{"formula": "GaN (wurtzite), Li content 16.7% and Ta content 16.7% of cation sites", "case": "zero pressure, one Ga32Li8Ta8N48 SQS, single-domain state", "xc": "DFT-PBEsol", "remark": "the same calculation in r2SCAN+rVV10 missed its lab check; the gap is narrow, which makes responses unsure", "piezoelectric constant d31 [pm/V]": -3.3, "piezoelectric constant d15 [pm/V]": -3.3}